Simulation summary

## BaHfSe2S (P4/mmm, no. 123)
r²SCAN+rVV10 results
bulk modulus: 74 GPa

## NbCrSi (Pnma)
DFT-r2SCAN results
volume: 14.7 Å³ per atom

## Zr6CoNi (I4/mmm, no. 139)
DFT-r2SCAN results
plasma frequency: 3.44 eV
rms Fermi velocity: 3.70 ×10⁵ m/s
resistivity times mean free path: 16.5 ×10⁻¹⁶ Ω m²
lowest plasma frequency: 2.82 eV
highest plasma frequency: 3.71 eV
resistivity times mean free path along best axis: 14.1 ×10⁻¹⁶ Ω m²

## Y6Fe2Al (Immm, no. 71)
DFT-r2SCAN results
nearest neighbours (Fe–Fe): 2.19 Å
nearest neighbours (Y–Fe): 2.85 Å
nearest neighbours (Y–Al): 3.07 Å

## ordered Mn3Ga0.5Al0.5 (P4/mmm, no. 123)
DFT-r2SCAN results
largest spin moment within a sphere: 3.78 μB

## FrNaF2 (P4/nmm, no. 129)
DFT-r2SCAN results
electron mass (in the ab plane): 0.39 m_e
electron mass (along c): 0.41 m_e

## Cu2RhTeO6 (P-1, no. 2)
DFT-r2SCAN results
formation energy: -0.81 eV per atom

## Mn6Zn2CN (P4/mmm, no. 123)
DFT-r2SCAN results
states at the Fermi level: 0.36 per eV per atom